amorphous Si3N4 with 4.3 NH2 and 4.3 NH per nm², reaction CH3O3S* + H* → MeSO3H at a full inhibitor layer of methanesulfonic acid (bound by MeSO3H + NH2* → CH3SO3* + NH3; 3.4 per nm²), 1.16 nm² cell
functional: transition-state theory on r2SCAN+rVV10
remark: this method missed its lab check on layers' densities and losses; a lower path may exist; its edge-sharing tetrahedra may be unusually reactive; one patch of a glass that a learned potential made; the loss may only thin the layer; the slab has a lower form
log10 of the net rate per site in s⁻¹ at 150 °C, ignoring competing reactions: -32.0
log10 of the net rate per site in s⁻¹ at 250 °C, ignoring competing reactions: -22.4
log10 of the net rate per site in s⁻¹ at 350 °C, ignoring competing reactions: -15.9
log10 of the net rate per site in s⁻¹ at 450 °C, ignoring competing reactions: -11.2

bare Cu(111) slab, reaction RuO4 → RuO3* + O* at a full inhibitor layer of trichloro(propyl)silane (bound by Si(nPr)Cl3 → SiC3H7Cl2* + Cl*; 2.0 per nm²), 1.48 nm² cell, gas at 10 Pa
functional: transition-state theory on optB88-vdW//r2SCAN+rVV10
remark: not checked against measurements; from a constrained structure, not a true saddle; the inhibitors move aside, over an unknown barrier; the rate leaves out the wait in a deeper state, so may be far too fast; the top may be a constrained point on the way into the layer; with estimated vibrations
log10 of the net rate per site in s⁻¹ at 150 °C, ignoring competing reactions: 3.8
log10 of the net rate per site in s⁻¹ at 250 °C, ignoring competing reactions: 3.3
log10 of the net rate per site in s⁻¹ at 350 °C, ignoring competing reactions: 2.9

OH-terminated amorphous SiO2 (4.1 OH nm⁻²), reaction O-H* + MoOCl4 → O-MoOCl3* + HCl at a full inhibitor layer of butylphosphonic acid (bound by BuPO3H2 + OH* → PC4H10O3* + H2O; 3.4 per nm²), 1.45 nm² cell, gas at 10 Pa
functional: transition-state theory on optB88-vdW//r2SCAN+rVV10
remark: not checked against measurements; from a constrained structure, not a true saddle; one patch of a glass that a learned potential made; the slab has a lower form; the true top may be higher; with estimated vibrations
log10 of the net rate per site in s⁻¹ at 250 °C, ignoring competing reactions: -20.8
log10 of the net rate per site in s⁻¹ at 400 °C, ignoring competing reactions: -16.4
log10 of the net rate per site in s⁻¹ at 550 °C, ignoring competing reactions: -13.6

hydroxylated m-ZrO2(-111) with 4.5 bridging OH/nm², reaction [C5H7O2]* + Hf(NMe2)4 → NMe2* + [C5H7O2]Hf(NMe2)3* (Hf(NMe2)4 = tetrakis(dimethylamido)hafnium) at a full inhibitor layer of acetylacetone (enol) (bound by Hacac + OH* → C5H7O2* + H2O; 3.0 per nm²), 1.33 nm² cell, gas at 10 Pa
functional: transition-state theory on r2SCAN+rVV10
remark: not checked against measurements; from a constrained structure, not a true saddle; the final products' energy is unknown; with estimated vibrations
log10 of the net rate per site in s⁻¹ at 150 °C, ignoring competing reactions: -47.9
log10 of the net rate per site in s⁻¹ at 250 °C, ignoring competing reactions: -40.3
log10 of the net rate per site in s⁻¹ at 350 °C, ignoring competing reactions: -35.1

bare Ru(0001) slab, reaction [C2H3O2]* + TiCl4 → Cl* + [C2H3O2]TiCl3* at a full inhibitor layer of acetic acid (bound by AcOH → C2H3O2* + ½ H2; 7.6 per nm²), less one molecule per cell,, 1.57 nm² cell, gas at 10 Pa
functional: transition-state theory on optB88-vdW//r2SCAN+rVV10
remark: not checked against measurements; from a constrained structure, not a true saddle; the product can fall back, so it assumes a further step that takes 1 s; with estimated vibrations
log10 of the net rate per site in s⁻¹ at 150 °C, ignoring competing reactions: 2.6
log10 of the net rate per site in s⁻¹ at 250 °C, ignoring competing reactions: 0.9
log10 of the net rate per site in s⁻¹ at 350 °C, ignoring competing reactions: -1.2

OH-terminated amorphous HfO2 (6.7 OH nm⁻²), reaction [C4H10O3Si]H* + HfCp(NMe2)3 → [C4H10O3Si]Hf(C5H5)(NMe2)2* + HNMe2 (HfCp(NMe2)3 = (cyclopentadienyl)tris(dimethylamido)hafnium) at a full inhibitor layer of butyltrihydroxysilane (bound by Si(nBu)(OH)3 + OH* → SiC4H11O3* + H2O; 4.2 per nm²), 1.19 nm² cell, gas at 10 Pa
functional: transition-state theory on rev-vdW-DF2//r2SCAN+rVV10
remark: not checked against measurements; from a constrained structure, not a true saddle; one patch of a glass that a learned potential made; the reference layer relaxed to a lower form; the separated products may be too high; with estimated vibrations
log10 of the net rate per site in s⁻¹ at 150 °C, ignoring competing reactions: -8.4
log10 of the net rate per site in s⁻¹ at 250 °C, ignoring competing reactions: -8.1
log10 of the net rate per site in s⁻¹ at 350 °C, ignoring competing reactions: -8.0

OH-terminated amorphous Al2O3 (7.2 OH nm⁻²), reaction O-[C3H9Si]* + GaMe3 → O-GaMe2* + [C3H9Si]Me (GaMe3 = trimethylgallium) at a full inhibitor layer of (dimethylamino)trimethylsilane (bound by SiMe3(NMe2) + H* → SiC3H9* + C2H7N; 2.7 per nm²), less one molecule per cell,, 1.11 nm² cell, gas at 10 Pa
functional: transition-state theory on ωB97M-V//r2SCAN+rVV10
remark: not checked against measurements; an unconfirmed saddle; one patch of a glass that a learned potential made; the slab has a lower form; with estimated vibrations
log10 of the net rate per site in s⁻¹ at 150 °C, ignoring competing reactions: -15.2
log10 of the net rate per site in s⁻¹ at 250 °C, ignoring competing reactions: -12.6
log10 of the net rate per site in s⁻¹ at 350 °C, ignoring competing reactions: -11.0

amorphous Si2N2O substrate exposing 1.7 NH2, 3.4 OH and 3.4 NH sites per square nanometer, reaction O-H* + MoO2Cl2 → O-MoO2Cl* + HCl at a full inhibitor layer of (dimethylamino)trimethylsilane (bound by SiMe3(NMe2) + H* → SiC3H9* + C2H7N; 2.5 per nm²), 1.18 nm² cell, gas at 10 Pa
functional: transition-state theory on HSE06-D3(BJ)//r2SCAN+rVV10
remark: not checked against measurements; its edge-sharing tetrahedra may be unusually reactive; one patch of a glass that a learned potential made; the slab has a lower form; with estimated vibrations
log10 of the net rate per site in s⁻¹ at 250 °C, ignoring competing reactions: -9.2
log10 of the net rate per site in s⁻¹ at 400 °C, ignoring competing reactions: -7.5
log10 of the net rate per site in s⁻¹ at 550 °C, ignoring competing reactions: -6.3

bare W(110) slab, reaction [C5H4N]* + Mo(CO)6 → [C5H4N]Mo(CO)5* + CO at a full inhibitor layer of pyridine (bound by pyridine → C5H4N* + ½ H2; 4.7 per nm²), less one molecule per cell,, 1.48 nm² cell, gas at 10 Pa
functional: transition-state theory on rev-vdW-DF2//r2SCAN+rVV10
remark: not checked against measurements; from a constrained structure, not a true saddle; other bonds change too; the top may be a constrained point on the way into the layer; with estimated vibrations
log10 of the net rate per site in s⁻¹ at 150 °C, ignoring competing reactions: -13.4
log10 of the net rate per site in s⁻¹ at 250 °C, ignoring competing reactions: -11.3
log10 of the net rate per site in s⁻¹ at 350 °C, ignoring competing reactions: -9.8

pristine TiN(100), reaction Ru(EtCp)(dmpd) → Ru(dmpd)* + EtCp* (Ru(EtCp)(dmpd) = (2,4-dimethylpentadienyl)(ethylcyclopentadienyl)ruthenium) at a full inhibitor layer of pyridine (bound by pyridine → C5H4N* + ½ H2; 4.5 per nm²), less one molecule per cell,, 1.78 nm² cell, gas at 10 Pa
functional: transition-state theory on optB88-vdW//r2SCAN+rVV10
remark: not checked against measurements; from a constrained structure, not a true saddle; its electronic state is in doubt; the final products' energy is unknown; with estimated vibrations
log10 of the net rate per site in s⁻¹ at 150 °C, ignoring competing reactions: -65.1
log10 of the net rate per site in s⁻¹ at 250 °C, ignoring competing reactions: -52.9
log10 of the net rate per site in s⁻¹ at 350 °C, ignoring competing reactions: -44.6

bare tetragonal W2N(001), of the β-Mo2N type, reaction aniline → NHPh* + H* (by N-H scission, on the surface's metal atoms), 1.46 nm² cell, gas at 10 Pa
functional: transition-state theory on r2SCAN+rVV10
remark: this method missed its lab check on sticking probabilities; assumes that the H is carried off; the slab has a lower form; with estimated vibrations
log10 of the net rate per site in s⁻¹ at 150 °C, ignoring competing reactions: 3.0
log10 of the net rate per site in s⁻¹ at 250 °C, ignoring competing reactions: 4.2
log10 of the net rate per site in s⁻¹ at 350 °C, ignoring competing reactions: 4.3
log10 of the net rate per site in s⁻¹ at 450 °C, ignoring competing reactions: 4.3

bare Mo(110) slab, reaction [C2H5O]* + Mo(PhEt)2 → [C2H5O]Mo(PhEt)* + PhEt (Mo(PhEt)2 = bis(ethylbenzene)molybdenum) at a full inhibitor layer of ethanol (bound by EtOH → C2H5O* + ½ H2; 5.9 per nm²), less one molecule per cell,, 1.54 nm² cell, gas at 10 Pa
functional: transition-state theory on optB88-vdW//r2SCAN+rVV10
remark: not checked against measurements; a structure isn't fully relaxed; from a constrained structure, not a true saddle; the reference layer relaxed to a lower form; the separated products may be too high; with estimated vibrations
log10 of the net rate per site in s⁻¹ at 150 °C, ignoring competing reactions: -21.2
log10 of the net rate per site in s⁻¹ at 250 °C, ignoring competing reactions: -17.6
log10 of the net rate per site in s⁻¹ at 350 °C, ignoring competing reactions: -15.1

bare Co(0001) slab, reaction CoCp2 → Co(C5H5)* + C5H5* (CoCp2 = bis(cyclopentadienyl)cobalt) at a full inhibitor layer of bis(dimethylamino)dimethylsilane (bound by SiMe2(NMe2)2 → SiC6H17N2* + ½ H2; 0.7 per nm²), 1.47 nm² cell, gas at 10 Pa
functional: transition-state theory on optB88-vdW//r2SCAN+rVV10
remark: not checked against measurements; from a constrained structure, not a true saddle; the inhibitors move aside, over an unknown barrier; with estimated vibrations
log10 of the net rate per site in s⁻¹ at 150 °C, ignoring competing reactions: -2.6
log10 of the net rate per site in s⁻¹ at 250 °C, ignoring competing reactions: -1.8
log10 of the net rate per site in s⁻¹ at 350 °C, ignoring competing reactions: -1.7

disordered RuO2/Ru(0001) with 3.8 OH nm⁻², a stand-in for ruthenium's native oxide, reaction Hf(NMe2)4 → C8H23HfN4* + H* (by C-H scission; Hf(NMe2)4 = tetrakis(dimethylamido)hafnium) at a full inhibitor layer of aniline (bound by aniline + OH* → C6H6N* + H2O; 3.8 per nm²), less one molecule per cell,, 1.57 nm² cell, gas at 10 Pa
functional: transition-state theory on optB88-vdW//r2SCAN+rVV10
remark: not checked against measurements; its electronic state is in doubt; one patch of a glass that a learned potential made; the product can fall back, so it assumes a further step that takes 1 s; with estimated vibrations
log10 of the net rate per site in s⁻¹ at 150 °C, ignoring competing reactions: -1.0
log10 of the net rate per site in s⁻¹ at 250 °C, ignoring competing reactions: -4.2
log10 of the net rate per site in s⁻¹ at 350 °C, ignoring competing reactions: -6.5

Mo native oxide, modeled as a-MoO3 with 4.1 OH/nm², reaction O-H* + HfCp2Cl2 → O-Hf(C5H5)2Cl* + HCl (HfCp2Cl2 = dichlorobis(cyclopentadienyl)hafnium), 1.46 nm² cell, gas at 10 Pa
functional: transition-state theory on rev-vdW-DF2//r2SCAN+rVV10
remark: this method missed its lab check on sticking probabilities; from a constrained structure, not a true saddle; one patch of a glass that a learned potential made; with estimated vibrations
log10 of the net rate per site in s⁻¹ at 150 °C, ignoring competing reactions: 4.1
log10 of the net rate per site in s⁻¹ at 250 °C, ignoring competing reactions: 4.1
log10 of the net rate per site in s⁻¹ at 350 °C, ignoring competing reactions: 4.0
log10 of the net rate per site in s⁻¹ at 450 °C, ignoring competing reactions: 3.9

OH-terminated amorphous TiO2 (4.1 OH nm⁻²), reaction Ru(C6H6)(chd) → Ru(C6H6)* + chd (Ru(C6H6)(chd) = (benzene)(1,3-cyclohexadiene)ruthenium), 1.46 nm² cell, gas at 10 Pa
functional: transition-state theory on HSE06-D3(BJ)//r2SCAN+rVV10
remark: r2SCAN+rVV10 missed its lab check on sticking probabilities; a higher saddle may lie on the way; a lower path may exist; an upper limit; its electronic state is in doubt; one patch of a glass that a learned potential made; other bonds change too; with estimated vibrations
log10 of the net rate per site in s⁻¹ at 150 °C, ignoring competing reactions: -11.3
log10 of the net rate per site in s⁻¹ at 250 °C, ignoring competing reactions: -8.3
log10 of the net rate per site in s⁻¹ at 350 °C, ignoring competing reactions: -6.6
log10 of the net rate per site in s⁻¹ at 450 °C, ignoring competing reactions: -5.4